Calculated properties

According to r2SCAN+rVV10 with HSE06 band edges, a KPrS2(10-11)/Bi2Te2Se(0001) heterostructure, lattice match 2 (remark: 4f levels left out) has a hole barrier from KPrS2 into Bi2Te2Se of -0.549 eV and an electron barrier from Bi2Te2Se into KPrS2 of 2.23 eV. According to r2SCAN+rVV10 with HSE06 band edges, C2/m MgV2O6(001) on P63/mmc MoTe2(0001), fit 2 has a hole barrier from MgV2O6 into MoTe2 of -2.45 eV and an electron barrier from MoTe2 into MgV2O6 of 0.318 eV.